DFT results

When WC-type vanadium nitride [P6̄m2, #187] is calculated with r2SCAN, the theoretical band gap is 0.00 eV. Experimentally, VN (NaCl type, Fm-3m) has a band gap of 0 eV (a metal, no gap).
When La2O2(SeO4) [C2/c] is calculated with r2SCAN, the theoretical band gap is 4.11 eV.
We ran r2SCAN on Na2Cu2TeO6 [C2/m] and found that its theoretical band gap is 1.61 eV.
When Pt₂La₂O₅ [P4₂/m, #84] is calculated with r2SCAN, the theoretical band gap is 2.05 eV.
When NbNdNaKO₅ [P4/nmm, #129] is calculated with r2SCAN (remark: 4f levels left out), the theoretical band gap is 3.84 eV.
We ran r2SCAN on SD-Li₂PO₂N and found that its theoretical band gap is 6.53 eV.
We ran r2SCAN on defect chalcopyrite CdGa2S4 [I-4] and found that its theoretical band gap is 2.73 eV. As measured, it has a band gap of 3.44 eV (single crystal, photoelectric measurements).
When WAlSr₂O₆ [I4/mmm, #139] is calculated with r2SCAN+U, the theoretical band gap is 1.16 eV.
When Cu₃AsSeS₃ [Cm, #8] is calculated with r2SCAN, the theoretical band gap is 0.00 eV.
When InYTe₃ [Ama2, #40] is calculated with r2SCAN+rVV10, the theoretical band gap is 1.07 eV.
When GaBa₃O₄F [I4/mcm, #140] is calculated with r2SCAN, the theoretical band gap is 4.77 eV.
We ran r2SCAN+U on Ni₂CaTeO₆ [R3, #146] and found that its theoretical band gap is 2.88 eV.
We ran r2SCAN on CuPrSe₂ [P2₁/c, #14] (remark: 4f levels left out) and found that its theoretical band gap is 1.05 eV.
We ran r2SCAN+U on NiCuF₆ [R3̄, #148] and found that its theoretical band gap is 1.61 eV.
We ran r2SCAN on Li₂BF₅ [I4₁/amd, #141] and found that its theoretical band gap is 8.64 eV.
When BiAgTeSe [P6₃mc, #186] is calculated with r2SCAN+rVV10, the theoretical band gap is 1.04 eV.